First-principles data

DD-r²SCAN predicts that a substitutional Re impurity at the Si site in α-quartz silica (P3221) (net spin 4 μB at charge -1 and 3 μB at charge -2, in a metastable form at charge -2) (remark: the spin is unsure; one vibration describes it poorly; such barriers missed their lab check, and real ones can be far lower) has a classical thermal barrier for electron capture from the 1D configuration-coordinate model, starting charge state -1 of 0.04 eV. r²SCAN on r²SCAN+rVV10 geometries gives a C atom (in C2H6N; bonded to 3 H and N; one of 2 alike) of the adsorbed product of the step SiMe3* → SiMe2* + Me* (earlier: SiMe3(NMe2) dissociates at its bond to NMe2) on bare Ru(0001) surface (coverage 0.99 per nm²) (remark: the product may have lower forms) a ground-state partial charge on C from Bader analysis of 0.33 e, a Bader charge of C with the core hole (hole charge included) of -0.76 e, a core-hole-induced increase in the adsorbate's Bader electron count (overestimates CT) of 0.63 and a spread of the C 1s initial-state shifts across like atoms (highest minus lowest) of 0.15 eV. HSE06 on r²SCAN geometries predicts that the (0001) triple Shockley stacking fault with Zhdanov notation (9,3) in silicon carbide (P63mc) (6H polytype, Zhdanov numbers counted towards the Si face, repeated every 60 Å) has a theoretical narrowing of the energy gap Eg of 0.607 eV, a VBM shift relative to the perfect crystal of 0.043 eV, a CBM shift relative to the perfect crystal of -0.564 eV and a theoretical Eg without the fault of 2.913 eV. PBEsol (partly with r²SCAN force constants) + T-matrix and Boltzmann transport gives a substitutional Ti impurity at the In site in indium gallium zinc oxide (R3m) (ordered model, charge +1, no free-carrier scattering, averaged over directions) (remark: the same calculation in r2SCAN missed its lab check on dopants that give free carriers; the defect's scattering is probably a little low; the change in the bonds probably reaches beyond the atoms calculated; the real, disordered material conducts heat much less well) a lattice heat conductivity for 1 × 10¹⁷ defects per cubic centimetre at 300 K of 23.2 W/(m·K), a phononic thermal conductivity at 300 K with 1 × 10¹⁸ defects per cubic centimeter of 23.2 W/(m·K), a lattice thermal conductivity (LTC) with 1 × 10^19 defects/cm^3 at T = 300 K of 22.9 W/(m·K), a lattice heat conductivity for 1 × 10²⁰ defects per cubic centimetre at 300 K of 20.7 W/(m·K) and a κph (T = 300 K, n_def = 1 × 10²¹ cm⁻³) of 14.2 W/(m·K). HSE06 (relaxed in HSE06) gives an O vacancy holding one H in amorphous In-Zn oxide (In:Zn = 1:2) (mean over sites, Fermi level at the conduction band minimum, against ½O2 and ½H2) (remark: a learned potential made the glass; not checked against measurements; some of its traps are shallow in r2SCAN, and may ionise in a larger cell) a formation energy in charge state -1 of 4.48 eV. PBEsol gives vacancy-compensated Ca-doped Pca2₁ HfO2, Ca on 3.12% of cation sites and vacancies on 1.56% of O sites ((001) film at +2% biaxial strain, one quasi-random Hf31CaO63 cell, single domain, axis 1 the long one and 3 along the polarization as counted from fluorite) (remark: not checked against measurements) an elastic stiffness coefficient c11 (Voigt notation) of 259 GPa, an elastic stiffness coefficient c22 (Voigt notation) of 354 GPa, an elastic stiffness coefficient c33 (Voigt notation) of 344 GPa, an elastic stiffness coefficient c23 (Voigt notation) of 107 GPa, an elastic stiffness coefficient c13 (Voigt notation) of 76 GPa and an elastic stiffness coefficient c12 (Voigt notation) of 81 GPa. HSE06 gives Sb on Al's site in α-Al2O3 (R-3c) (charge -3, spin 1/2, about C1 symmetry, nucleus: Sb with 3 O at 2.12 to 2.34 Å, part of the defect and with the most spin) (remark: this charge is never the stable one; the isotropic part lacks core polarization) a ¹²¹Sb HFC tensor principal value closest to zero of 511 MHz, an antimony-121 hyperfine interaction tensor eigenvalue of second-largest magnitude of -855 MHz and a ¹²¹Sb HFC tensor principal component (largest in magnitude) of -864 MHz. rev-vdW-DF2 gives a HfSe2 monolayer on a polar CuInP2Se6 monolayer (√3×√3 on 1×1 cells, rotated by 30°, the polar layer strained to fit, the polar layer's dipole away from HfSe2, which lies on its side without the Cu) (remark: not checked against measurements) a theoretical bandgap energy of 0.49 eV. r²SCAN on r²SCAN+rVV10 geometries predicts that an O atom (in C5HF6O2; bonded to C, and to Hf of the surface; one of 2 alike) of reacted hexafluoroacetylacetone (enol) (split into C5HF6O2 (on Hf) and H (on O)) on hydroxylated monoclinic HfO2(-111), with 2.3 terminal OH and 2.3 bridging OH per nm² (coverage 0.76 per nm²) (remark: other products may be lower) has a ground-state partial charge on O from Bader analysis of -1.22 e, a Bader charge of O with the core hole (hole charge included) of -0.73 e, a core-hole-induced increase in the adsorbate's Bader electron count (overestimates CT) of 0.15 and a spread of the O 1s initial-state shifts across like atoms (highest minus lowest) of 0.14 eV. PBE0-D3(BJ)//ωB97X-D3(BJ) gives the gas-phase protolysis Mo(N(CH3)2)4 + CH3OH → Mo(N(CH3)2)3(CH3O) + HN(CH3)2 (remark: the same calculation in ωB97M-V missed its lab check on activation energies) an activation enthalpy ΔH‡ at 298 K for the singlet pathway from isolated reactants of 10.6 kJ/mol. DD-PBE0 on HSE06 geometries predicts that Ga on Si's site next to interstitial Fe in diamond cubic Si (Fd-3m) (charge +1, spin 2, about Cs symmetry, nucleus: Fe with 1 Ga at 2.43 Å and 9 Si at 2.46 to 2.89 Å, part of the defect and with the most spin) (remark: transition-metal guests' couplings missed their lab check; the orbital term is left out, and may be large) has an A_iso(⁵⁷Fe) of -10.6 MHz and an anisotropic ⁵⁷Fe hyperfine coupling constant b (A∥ = a + 2b) of -1.80 MHz. r2SCAN gives interstitial H at the Σ11 (113)[1-10] symmetric tilt grain boundary in fluorite CoSi2 (one solute atom per 0.94 nm²) (remark: not checked against measurements) a segregation energy for the energetically preferred site, interstitial solute in bulk CoSi2 as reference (negative = stable segregation) of -0.51 eV. r²SCAN + harmonic transition-state theory gives I diffusing interstitially in copper dialuminide (I4/mcm) (on the way I takes a site of Al and pushes that atom out, in the slowest direction, within the (001) plane) (remark: not checked against measurements; the small cell strains the interstitial, raising its energy; the small cell strains the saddle, raising its energy; the whole cell distorts at a saddle, so it may depend much on the cell's size; one saddle of the network is mostly a move of host atoms, with an assumed prefactor; most of the impurity would be trapped at vacancies, so a measured diffusivity would be lower) a log₁₀ D (D in m²/s) at 100 °C of -26.6, a log₁₀ D (D in m²/s) at 400 °C of -17.7, a log₁₀ D (D in m²/s) at 800 °C of -13.6, an activation energy for diffusion from the Arrhenius slope at 400 °C of 1.47 eV and a log10 D0 (D0 in m²/s, T = 400 °C) of -6.8. r2SCAN predicts that rock salt AlN with Y on 4.17% of the cation sites (stress-free, one quasi-random Al46Y2N48 cell) (remark: the same calculation in HSE06 missed its lab check) has a theoretical bandgap energy (counting any defect levels) of 4.60 eV. r2SCAN gives wurtzite-structure AlN with 6.25% cation-site occupancy by hafnium and 2.08% charge-compensating metal-site vacancies ((0001) film at +1% biaxial strain, one quasi-random Al44Hf3N48 cell) (remark: not checked against measurements) a unit-cell dimension a of 3.174 angstrom and a c-axis length of 4.969 angstrom. harmonic transition-state theory on r²SCAN+rVV10//rev-vdW-DF2 predicts that MoBr* dissociation to Mo* and Br* on the Mo(321) surface (remark: the same calculation in rev-vdW-DF2 missed its lab check on barriers; no saddle, as the path falls straight to the products) has a base-10 logarithm of the forward reaction rate constant in s⁻¹ at 200 °C of 11.2, a base-10 logarithm of the forward reaction rate constant in s⁻¹ at 300 °C of 11.4, a base-10 logarithm of the forward reaction rate constant in s⁻¹ at 400 °C of 11.5 and a log10 of the reverse rate coefficient in s⁻¹ per surface site at 300 °C, for unit coverages of the reacting species of 11.3.